DFT results

[LC-ωPBE-D3(BJ)/SMD//B3LYP-D4] Si–O bond cleavage in SiF₃-OGa(OH)₂(H₂O) (gallium silicate cluster model) by HF₂⁻ in aqueous solution, associative alternative to the lowest reaction path identified, at 1 M etchant with 3 more explicit waters (remark: this method missed its lab check; the metal has fewer neighbors than in many solids, so may react far more easily than its film; the metal may hold too few waters; forms with a further bridge, which can be much lower, were left out): Gibbs energy barrier at 25 °C (largest rise from the reactants or any minimum reached first) = 52.1 kJ/mol
[r²SCAN+rVV10] Sr-doped polar orthorhombic Hf₀.₅Zr₀.₅O₂ (Pca2₁) with Sr on 3.12% of cation sites and charge-compensating vacancies on 1.56% of O sites, εxx = εyy = +3% referred to the polar phase's (001) plane, this phase's own lowest-energy orientation, one SQS realization, Zr₁₆Hf₁₅SrO₆₃: mean Bader charge of Sr = 1.60 e, mean Bader charge of Hf = 2.73 e, mean Bader charge of Zr = 2.69 e, mean Bader charge of O = -1.36 e
[r²SCAN] alpha-quartz GeO₂ (space group P3₁21), pair made of germanium-site silicon and germanium-site silicon, charge 0, C1 symmetry, local vibrational mode: the 16th highest of 16, in a phonon gap (remark: its lab check passed, but had no case like this): isotope shift of the harmonic wavenumber (³⁰Si in place of ²⁸Si at both of the defect's Si) = -1.4 cm-1
[LAK on r²SCAN geometries] amorphous InGaZnO4, O atom (bonded to 2 Ga and 1 Zn; 2.82 Å from the defect) at an O vacancy holding one H (charge -1; as H on metal; the missing O was bonded to 1 Ga and 3 Zn; nearest metals Zn at 1.6 Å, Zn at 1.8 Å, Ga at 1.9 Å, Zn at 2.0 Å and In at 3.4 Å) (remark: such values missed their lab check; a learned potential made the glass; metals trap two of the electrons, and in HSE06 such forms are almost never as stable as charge +1): quadrupole coupling C_Q of ¹⁷O = 2.95 MHz
[r²SCAN] bixbyite In2O3 (space group Ia-3), N on O's site next to a vacancy of In, on the In site with 6 O neighbours at a mean 2.19 Å, net spin 0 μB at charge +2 and 1 μB at charge +1 (remark: it has rearranged away from the named sites; one charge is never the lowest (negative U)): mass-weighted displacement ΔQ between the charge states (+2/+1) = 2.98 amu^½ Å, largest displacement of an atom between the charge states (+2/+1) = 0.23 Å
[PBEsol ΔSCF on r²SCAN+rVV10 geometries] pristine monoclinic HfO₂(001), O atom (in HO2; bonded to O, and to Hf of the surface) of reacted H2O2 (split into HO2 (on Hf) and H (on O)), areal coverage of 0.95 per square nanometer (remark: not checked against measurements; the surface is metastable, as it has a lower form; other products may be lower; less sure, as electrons probably drifted into a level that the hole pulls down): core-level O 1s binding-energy shift (relative to O bonded to H and O in gaseous H2O2) = -2.94 eV
[r²SCAN] amorphous In-Zn oxide (In:Zn = 1:2), O atom (bonded to 1 In and 3 Zn at 1.95 to 2.13 Å), defect-free, quenched sample 6 (remark: such values missed their lab check; a learned potential made the glass): quadrupole coupling C_Q of ¹⁷O = -3.17 MHz, field-gradient asymmetry η = 0.89
[HSE] α-Al2O3 (space group R-3c), Ga on Al's site next to Ga on Al's site, charge -1, spin 1/2, about C1 symmetry, nucleus: Ga with 4 O at 1.98 to 2.27 Å, part of the defect and with the most spin (remark: this charge is never the stable one): quadrupole coupling eQVzz/h of ⁶⁹Ga = 21.8 MHz, field-gradient asymmetry η = 0.10, net spin on the atom (in its Voronoi cell) = 0.435 electrons, net s spin on the atom (in its PAW sphere) = 0.423 electrons, net p spin on the atom (in its PAW sphere) = 0.007 electrons, net d spin on the atom (in its PAW sphere) = 0.001 electrons